Sr2As2O3Se2 (space group Fdd2) by hybrid DFT (HSE06) → calculated direct band gap 2.98 eV